{"formula": "the aqueous cleavage of the In-As bond of In(OH)2(H2O)-AsH2 (a cluster model of InAs) by OH⁻", "case": "3 further explicit waters, etchant at 1 mol/L, hydrolysis", "xc": "PBE0-D3(BJ)/SMD//B3LYP-D4", "remark": "this method missed its lab check; no saddle was found, so a constrained structure stands in for it; includes the metal's uptake of water; the metal may hold too few waters", "Gibbs energy of the first transition state relative to the separated reactants (In-As breaks, 25 °C) [kJ/mol]": 70.0}
{"formula": "I substituting for one Rh atom 0.7 Å beneath the stepped Rh(211) surface", "case": "I displaced from the lattice site after relaxation", "xc": "BEEF-vdW on rescaled rev-vdW-DF2 geometries", "remark": "the same calculation in rev-vdW-DF2 missed its lab check on pure metals; metastable, as the impurity lies lower away from the site", "substitution energy (I taken from gaseous HI minus ½ H2, Rh returned to solid Rh) [eV]": -1.04, "segregation energy (from the like site 4.5 Å deep, negative if this site is favored) [eV]": -3.41}
{"formula": "amorphous mixed oxide of indium, gallium and zinc in the atomic proportions 3:1:2", "case": "O atom (neighbours Zn at 1.98 Å (which has 4 O), Ga at 2.01 Å (5 O), In at 2.14 Å (5 O), In at 2.37 Å (4 O); 2.31 Å from the defect) at an O vacancy holding one H (charge -1; as H on metal; the missing O was bonded to 2 In and 2 Zn; nearest metals In at 1.3 Å, In at 1.7 Å, In at 2.8 Å, Zn at 3.8 Å and Ga at 3.8 Å)", "xc": "LAK on r2SCAN geometries", "remark": "such values missed their lab check; a learned potential made the glass; metals trap two of the electrons, and in HSE06 such forms are almost never as stable as charge +1", "quadrupole coupling C_Q of ¹⁷O [MHz]": -2.07, "field-gradient asymmetry η": 0.53}
{"formula": "aqueous half-reaction [Fe(NH3)(H2O)5]³⁺ + e⁻ ⇌ [Fe(NH3)(H2O)5]²⁺", "xc": "r2SCAN-D4/SMD//B3LYP-D4 with 12 explicit outer waters", "remark": "the method's mean absolute error on like measurements is 0.30 V", "standard reduction potential vs SHE [V]": 0.39}
{"formula": "SiH3(NMe2) adsorbed on hydroxylated bixbyite In2O3(111), with 3.4 bridging OH per nm²", "case": "molecular adsorbate, areal density 0.56 nm⁻²", "xc": "r2SCAN+rVV10", "remark": "a bond of the surface opens", "deformation energy of the surface [eV]": 1.71, "deformation energy of the adsorbate [eV]": 2.56, "interaction energy of the deformed adsorbate and surface [eV]": -5.79, "nonlocal dispersion term of the adsorption energy [eV]": -0.51}
{"formula": "titanium mononitride", "sg": "Fm-3m, no. 225", "case": "isolated 0.45 nm thick (110) slab, 3 monolayers", "xc": "r2SCAN", "remark": "this method missed its lab check on elements' work functions", "work function [eV]": 3.09}
{"formula": "freestanding (110)-oriented rutile TiO2 (P42/mnm) film 4 cation layers thick", "case": "clean slab", "xc": "HSE06 on r2SCAN+rVV10 geometries", "remark": "not checked against measurements", "surface energy (mean of both faces) [J/m2]": 0.48, "magnitude of the difference between its faces' vacuum levels [eV]": 0.00}
{"formula": "single adatom of Cu on W(110) with one quarter of its top-layer sites taken by Ge", "xc": "r2SCAN+rVV10", "remark": "the added element's arrangement is assumed", "distance to the nearest W atom (at its lowest site) [Å]": 2.57, "height above the clean surface's outermost atom (at its lowest site) [Å]": 1.65, "Bader charge (at its lowest site) [e]": -0.22, "magnitude of its Hirshfeld spin moment (at its lowest site) [μB]": 0.00}